DFT results

formula & space group & case & theory & remark & lowest optical phonon at the zone centre (negative if imaginary) [cm⁻¹] \\
\hline
orthorhombic CoNiCu$_6$ & Cmmm, No. 65 & - & PET-OMat-S (machine-learned potential) & - & -64.22 \\
cubic TaIrCu$_4$ & F$\bar{4}$3m, No. 216 & - & SevenNet-l3i5 (machine-learned potential) & - & 39.98 \\
MoPt3NiSi7 & Pmm2 & - & PET-OMat-S (machine-learned potential) & - & 48.06 \\
monoclinic ordered BaCd$_2$Si$_{1.5}$Ge$_{0.5}$O$_7$ & Pm, No. 6 & - & MACE-MPA-0 (machine-learned potential) & - & 45.45 \\
MgCd4Se5 & I-4 & - & PBEsol & - & 45.35 \\
rhombohedral Hg$_4$SnS$_5$ & R$\bar{3}$m, No. 166 & - & MACE-MPA-0 (machine-learned potential) & - & -107.5 \\
BaAuSn & P63/mmc & - & PET-OMat-S (machine-learned potential) & - & 27.84 \\
tetragonal La$_2$Pd$_4$Ga$_3$Si & P$\bar{4}$m2, No. 115 & - & SevenNet-0 (machine-learned potential) & - & 21.26 \\
Mn4CoIr7 & C2 & - & MACE-MPA-0 (machine-learned potential) & not the ground state & 85.25 \\
cubic strontium boride & Pm$\bar{3}$m, No. 221 & - & PBEsol & - & 161.2 \\
cubic TiAgCuAl & F$\bar{4}$3m, No. 216 & - & PET-OMat-S (machine-learned potential) & - & 119.4 \\
monoclinic Hf$_3$VO$_8$ & Pm, No. 6 & - & PET-OMat-S (machine-learned potential) & doubtful & 21.78 \\
tetragonal Al$_2$SnTe & I$\bar{4}$2d, No. 122 & - & PBEsol & - & 52.88 \\
SrYKSe3 & Cmcm & - & PET-OMAD-S (machine-learned potential) & - & 40.26 \\
tetragonal ReCoIn & I4mm, No. 107 & - & LDA & - & 98.76 \\
tetragonal Co$_2$Al$_3$ & I4/mmm, No. 139 & - & PET-OMat-S (machine-learned potential) & - & 168.5 \\
LuZnPO & R-3m & - & MACE-MPA-0 (machine-learned potential) & - & 73.81 \\
cubic La$_3$RuSi & Pm$\bar{3}$m, No. 221 & - & PBEsol & - & -38.35 \\
Li2InAlSSe3 & P1 & - & PET-OMAD-S (machine-learned potential) & - & 66.82 \\
tetragonal Y$_2$Pt$_4$ZnPb$_3$ & P$\bar{4}$m2, No. 115 & - & SevenNet-0 (machine-learned potential) & - & -40.28 \\
cubic CoPd$_7$ & Fm$\bar{3}$m, No. 225 & - & EAM (force field) & - & 77.62 \\
trigonal Sc$_3$AgZn$_2$ & P$\bar{3}$m1, No. 164 & - & PET-OMat-S (machine-learned potential) & - & 77.55 \\
MnFe5Pd2 & Pmmm & - & SevenNet-0 (machine-learned potential) & doubtful: it relaxed to a cell whose proportions differ from the given one's by over 8% & -125.7 \\
trigonal TaWCo$_4$ & P$\bar{3}$m1, No. 164 & - & EAM (force field) & - & 56.68 \\
tetragonal Hf$_4$Fe$_2$IrRh & P4/mmm, No. 123 & - & PET-OMat-S (machine-learned potential) & - & 82.12 \\
C7H9NO6S & P-1 & at 1 GPa & r2SCAN+D3(BJ) & - & 53.93 \\
Ca3NbAu4 & P4/mmm & - & PBEsol & - & 36.98 \\
Fe2Pd3Pt2Ni & Amm2 & - & PET-OMat-S (machine-learned potential) & - & 73.23 \\
orthorhombic InB$_3$N$_2$As$_2$ & Pmm2, No. 25 & - & PET-MAD-S 1.6+D3(BJ) (machine-learned potential) & - & -431.0 \\
triclinic C$_7$H$_7$NO$_3$S & P$\bar{1}$, No. 2 & at a pressure of 2 GPa & PET-MAD-S 1.6+D3(BJ) (machine-learned potential) & - & 65.25 \\
triclinic C$_4$Br$_4$S$_3$ & P$\bar{1}$, No. 2 & - & HSE06+D3(BJ) & - & 23.70 \\
tetragonal LaPtGe$_2$Si & I4mm, No. 107 & - & HISS & - & 94.23 \\